First-principles data

Calculations on an O atom (neighbours In at 2.10 Å (which has 5 O), In at 2.11 Å (3 O), In at 2.29 Å (6 O); 2.41 Å from the defect) at an O vacancy (charge 0; the missing O was bonded to 4 In; nearest metals In at 1.7 Å, In at 2.4 Å, In at 2.5 Å, In at 2.8 Å and Zn at 3.7 Å) in amorphous In-Zn oxide (In:Zn = 2:1) with r²SCAN ΔSCF (remark: not checked against measurements; a learned potential made the glass; includes a lasting rearrangement of the glass) yield an O 1s core-level shift (CLS) from the mean O binding energy in the pristine film of -0.50 eV. Calculations on an O atom (neighbours Ga at 1.86 Å (which has 4 O), Ga at 1.92 Å (5 O), In at 2.12 Å (5 O); 3.59 Å from the defect) at an O vacancy (charge 0; the missing O was bonded to 1 In and 2 Ga; nearest metals Ga at 1.5 Å, In at 1.8 Å, Ga at 2.3 Å, Ga at 3.2 Å and Ga at 3.4 Å) in amorphous oxide of In and Ga in the atomic ratio 1:5 with r²SCAN ΔSCF (remark: not checked against measurements; a learned potential made the glass) yield an O 1s core-level shift (CLS) from the mean O binding energy in the pristine film of -0.15 eV. Calculations on an O atom (bonded to H and C; donating an H bond to S) of intact adsorbed acetic acid on bare zinc-blende ZnS(110) (coverage 0.82 per nm²) with PBEsol ΔSCF on r²SCAN+rVV10 geometries (remark: not checked against measurements) yield a change in oxygen 1s binding energy from that of oxygen bonded to hydrogen and carbon in AcOH vapor of -0.82 eV. Calculations on an added O atom (bonded to 3 Hf at 2.13 to 2.23 Å; 2.8 Å into the amorphous HfO2 from the interface) at interstitial O (charge 0; 2.8 Å into the amorphous HfO2 from the interface) in a stack of amorphous In₃GaZn₂O₈ capped with amorphous HfO₂ with PBEsol ΔSCF on HSE06 geometries (remark: atoms' shifts narrowly missed their lab check; one small model of the interface; includes a wider rearrangement of the stack; atoms move off their sites) yield an EB − ⟨EB⟩ for O 1s (average taken inside the amorphous HfO₂ without the defect) of -0.15 eV, a ΔE_init(O 1s) relative to the mean binding energy inside defect-free a-HfO₂ of 0.05 eV and a core-hole relaxation contribution to the O 1s chemical shift vs. the defect-free a-HfO₂ interior average of -0.20 eV. Calculations on an O atom (bonded to Si of the surface; accepting 2 H bonds from N) of reacted O2 (split into O (on Si) and H2NO (with NH2 from the slab, with no bond to the surface)) on β-Si₃N₄ (10-10) with surface densities of 4.5 nm⁻² for NH₂ and 4.5 nm⁻² for NH (coverage 0.76 per nm²) with HSE06 ΔSCF on r²SCAN+rVV10 geometries (remark: not checked against measurements; other products may be lower; less sure, as electrons probably drifted into a level that the hole pulls down) yield an O 1s CLS relative to O coordinated to 2 H in an isolated H₂O molecule of -6.41 eV. With LAK ΔSCF on r²SCAN geometries, we obtain for an O atom (neighbours In at 2.06 Å (which has 5 O), In at 2.08 Å (5 O), In at 2.36 Å (6 O), In at 2.51 Å (6 O)) in amorphous oxide of In and Zn in the atomic ratio 1:1 (defect-free, quenched sample 5) (remark: not checked against measurements; a learned potential made the glass) an O 1s core-level shift (CLS) from the mean O binding energy in the pristine film of -0.16 eV. With LAK ΔSCF on r²SCAN geometries, we obtain for the O atom (of those within 4 Å) whose 1s level changes most at interstitial H (charge -1) in amorphous In-Ga-Zn oxide (In:Ga:Zn = 1:3:6) (remark: not checked against measurements; a learned potential made the glass; without the cell's charged background, about 0.2 eV higher per unit of positive charge; some sites include a lasting rearrangement of the glass; most sites probably have a lower form) an average O 1s chemical shift from the mean oxygen binding energy in the defect-free film (32 sites) of -0.26 eV, a shift in O 1s core-electron binding energy (ΔCEBE) from the O average of the film without defects, minimum of 32 sites of -0.99 eV, an O 1s core-level binding energy shift relative to the O average in the defect-free film (maximum over 32 sites) of 0.79 eV, a mean core-level binding-energy shift ΔEB of O 1s (5 sites bonded to 2 Ga and 1 Zn, zero at the O average of the defect-free film) of -0.07 eV, a mean core-level binding-energy shift ΔEB of O 1s (9 sites bonded to 1 Ga and 2 Zn, zero at the O average of the defect-free film) of -0.47 eV and a mean core-level binding-energy shift ΔEB of O 1s (7 sites bonded to 1 Ga and 3 Zn, zero at the O average of the defect-free film) of 0.01 eV. With r²SCAN ΔSCF, we obtain for an O atom (neighbours Ga at 1.94 Å (which has 4 O), Ga at 1.97 Å (4 O), Zn at 2.05 Å (4 O), In at 2.28 Å (6 O); 3.81 Å from the defect) at an O vacancy with one H 3.6 Å away (charge -1; as H on metal; the missing O was bonded to 2 In and 2 Zn; the metals nearest to the vacant site are In at 1.8 Å, In at 2.1 Å, Zn at 2.3 Å, Zn at 2.4 Å and In at 3.5 Å) in amorphous phase of In-Ga-Zn-O with 1:1:4 cation stoichiometry (remark: not checked against measurements; a learned potential made the glass; it may ionize in a larger cell; metals trap two of the electrons, and in HSE06 such forms are almost never as stable as charge +1; without the cell's charged background, about 0.2 eV higher per unit of positive charge) an O 1s core-level shift (CLS) from the mean O binding energy in the pristine film of 0.39 eV. With LAK ΔSCF on r²SCAN geometries, we obtain for an O atom (of a hydroxyl; neighbours In at 2.26 Å (which has 6 O), In at 2.28 Å (7 O), In at 2.39 Å (6 O), In at 2.54 Å (6 O); H at 0.981 Å; 0.98 Å from the defect) at interstitial H (charge +1; as a hydroxyl; nearest metals In at 2.6 Å, In at 2.7 Å, In at 2.7 Å, Ga at 2.8 Å and In at 3.0 Å) in amorphous In-Ga-Zn oxide (In:Ga:Zn = 3:2:1) (remark: a learned potential made the glass; without the cell's charged background, about 0.2 eV higher per unit of positive charge) an O 1s core-level shift (CLS) from the mean O binding energy in the pristine film of 1.34 eV. With HSE06 ΔSCF on r²SCAN geometries, we obtain for an O atom (neighbours Zn at 2.01 Å (which has 5 O), In at 2.20 Å (6 O), In at 2.21 Å (6 O), In at 2.22 Å (4 O); 2.66 Å from the defect) at an O vacancy holding two H (charge 0; as two H on metals; the missing O was bonded to 3 In and 1 Zn; nearest metals In at 2.0 Å, Zn at 2.1 Å, In at 2.2 Å, In at 2.3 Å and Zn at 3.6 Å) in amorphous phase of In-Ga-Zn-O with 2:1:2 cation stoichiometry (remark: not checked against measurements; a learned potential made the glass) an O 1s core-level shift (CLS) from the mean O binding energy in the pristine film of -0.41 eV. With LAK ΔSCF on r²SCAN geometries, we obtain for an O atom (neighbours Ga at 1.80 Å (which has 4 O), Ga at 1.85 Å (4 O), Ga at 1.93 Å (5 O)) in amorphous In-Ga-Zn oxide (In:Ga:Zn = 1:4:1) (defect-free, quenched sample 7) (remark: not checked against measurements; a learned potential made the glass) an O 1s core-level shift (CLS) from the mean O binding energy in the pristine film of 0.78 eV. Calculations on an O atom (neighbours Ga at 1.82 Å (which has 4 O), Ga at 1.82 Å (4 O), Zn at 2.15 Å (5 O); 2.85 Å from the defect) at interstitial H (charge -1; as H on metal; nearest metals In at 1.8 Å, In at 2.1 Å, Ga at 2.7 Å, Ga at 2.8 Å and In at 3.2 Å) in amorphous phase of In-Ga-Zn-O with 2:3:1 cation stoichiometry with LAK ΔSCF on r²SCAN geometries (remark: not checked against measurements; a learned potential made the glass; the structure isn't a minimum in HSE06; usually not the lowest form at this charge; includes a lasting rearrangement of the glass; without the cell's charged background, about 0.2 eV higher per unit of positive charge) yield an O 1s core-level shift (CLS) from the mean O binding energy in the pristine film of 0.12 eV.